DFT results

compound & theory & remark & migration activation energy of Cu monovacancies along [1-10] [eV] & migration activation energy of Cu monovacancies along [11-1] [eV] & self-interstitial migration barrier along [1-10] (Cu) [eV] & self-interstitial migration barrier along [11-1] (Cu) [eV] \\
\hline
Cu self-diffusion along the Σ3 (112)[1-10] symmetric tilt grain boundary in fcc Cu & DFT-r2SCAN & this method missed its lab check & 0.37 & 0.67 & 0.39 & 0.39 \\